Simulation summary

La4AuAg2In (space group R-3m) was studied in DFT-r2SCAN, where its lattice constant a equals 5.431 Å, its lattice parameter c equals 26.53 Å, its volumetric mass density equals 7.962 g/cc and its average nearest-neighbor distance equals 3.223 Å.

Within PET-OMAD-S (machine-learned potential), Ag5Ga4 (space group I4/mmm) is found to have a frequency of the lowest Γ-point optical mode (negative values denote imaginary frequencies) of 38.55 1/cm.

PuIn$_2$ (space group Cmmm) (ε$_{biax}$ = +1.5% in the (100) plane) was studied in DFT-PBEsol (remark: not the ground state), where its net magnetization equals 0.00 μ_B/atom.

Fe$_7$Ge (space group Fm$\bar{3}$m) (fixed Ni$_7$Ge cell) was studied in DFT-r2SCAN, where its net magnetization equals 2.22 μ_B/atom.

PbSn$_2$ZnTe$_4$ (space group P2/m) was studied in DFT-r2SCAN, where its mean distance between the tellurium site and the 6 closest atoms equals 3.135 Å.

Sc$_3$Mn$_2$PtGe$_3$ (space group Amm2) (non-spin-polarized) was studied in r2SCAN+rVV10, where its calculated E$_{gap}$ equals 0.00 eV.

Within PET-OMat-S (machine-learned potential), PdAgZnGa (space group F$\bar{4}$3m) is found to have a K$_0$ of 107 GPa.

Mg2Ta2O7 (space group C2/m) was studied in optB88-vdW, where its atomic volume equals 13.8 Å³ per atom.

Within DFT-PBEsol, CuGaTeS (space group Cc) (ε$_{biax}$ = +2% in the (001) plane) is found to have a calculated E$_{gap}$ of 0.46 eV.

Pu3Sn (space group P4mm) was studied in DFT-HSE06, where its net magnetization equals 0.00 μ_B/atom.

Pt3Cu2 (space group R-3m) (at 5 GPa) was studied in DFT-PBEsol, where its DOS within ~0.2 eV of E$_F$ equals 0.807 states/eV per atom.

La$_2$GeBr$_2$ (space group P$\bar{3}$m1) (shear strain of +3.38% between the [1$\bar{1}$00] and [11$\bar{2}$0] directions) was studied in DFT (LDA), where its calculated lowest direct bandgap equals 0.254 eV.

Within DFT-r2SCAN, NbSnAs (space group P4/nmm) is found to have a DOS within ~0.2 eV of E$_F$ of 0.346 states/eV per atom.

CH$_3$I (space group P2$_1$/c) was studied in HSE06+D3(BJ), where its calculated lowest direct bandgap equals 4.453 eV and its m$_h$* (harmonic average over directions) equals 1.723 mₑ.

Within PET-OMAD-S (machine-learned potential), YPd4Cu2Si (space group R-3m) is found to have an enthalpy of formation of -0.56 eV atom⁻¹.

SrAuTeF (space group P4/nmm) was studied in CAM-B3LYP, where its atomic volume equals 22.9 Å³ per atom.

Within DFT-HSE06, Ni$_7$Pt$_2$ (space group P$\bar{6}$2m) (remark: doubtful: the cell isn't fully relaxed) is found to have a net magnetization of 0.79 μ_B/atom.

CoPd$_5$ (space group R32) was studied in LAK, where its DOS within ~0.2 eV of E$_F$ equals 0.964 states/eV per atom, its electron spin polarization in an energy window around E$_F$ equals -68.83 % and its highest spin moment of any atom equals 2.411 μB.

orthorhombic PdGe was studied in PBEsol+DMFT, where its calculated E$_{gap}$ equals 0.00 eV.

Cr$_2$Ir (space group C2/m) was studied in DFT-r2SCAN, where its calculated E$_{gap}$ equals 0.00 eV.

Within PBEsol+DMFT, Ca3HfMoO7 (space group I4mm) is found to have a largest paramagnetic-state d-shell local moment at long times of 1.000 μB, a maximum short-time (τ = 0) d-shell moment of 1.893 μB and an effective mass enhancement of 2.127.

Within DFT-PBEsol, MnBAsO (space group Pmc2$_1$) is found to have an atomic volume of 13.2 Å³ per atom.

Re5Si (space group Cmmm) was studied in DFT-r2SCAN, where its frequency of the lowest Γ-point optical mode (negative values denote imaginary frequencies) equals 42.21 1/cm.

Within DFT-PBEsol, CuWSe$_4$ (space group P2/c) is found to have a frequency of the lowest Γ-point optical mode (negative values denote imaginary frequencies) of -78.30 1/cm.